Computed values

1. a-SiO2 slab carrying 1.4 free OH per nm² of surface, etch step (*O)3SiF + HF(g) + HF(g) → (*O)2SiF2 + *OH + HF(g) (HF breaking the Si-O back bond, with a second HF as the proton's relay), Si site with initial bond lengths Si-F 1.58 Å and Si-O 1.63, 1.63, 1.65 Å, breaking the 1.65 Å bond, 1.45 nm² cell: r2SCAN+rVV10 (remark: this method missed its lab check on barriers; a lower adsorbed state, with the proton already passed, may exist; a lower path may exist; one patch of a glass that a learned potential made; one site of one small amorphous model; other bonds change too; the surface is metastable, as it has a lower form) E(TS) − E(adsorbed reactants) 1.13 eV, overall energy barrier (largest increase from any state to a subsequent one, including desorption) 1.13 eV
2. AlN (10-10) surface, otherwise clean, reaction H* + H* → H2(g) (recombinative desorption) at two bonded surface atoms (Al-H and N-H), 1.23 nm² slab cell: HSE06-D3(BJ)//r2SCAN+rVV10 (remark: r2SCAN+rVV10 missed its lab check on barriers) activation energy barrier (Ea) 1.94 eV, Eb,rev referenced to the adsorbed products 0.44 eV